## amorphous InGaZnO4, Zn atom (with a share of the trapped electrons; neighbours O at 1.97, 1.98 and 2.09 Å; nearest metal In at 2.58 Å; 1.84 Å from the defect) at an O vacancy (charge 0; the missing O was bonded to 2 In and 2 Zn; nearest metals In at 1.7 Å, Zn at 1.8 Å, In at 2.4 Å, Ga at 3.0 Å and Zn at 3.5 Å)
r2SCAN ΔSCF results
remark: not checked against measurements; a learned potential made the glass; includes a lasting rearrangement of the glass
Zn 2p core-level shift (CLS) from the mean Zn binding energy in the pristine film: -0.39 eV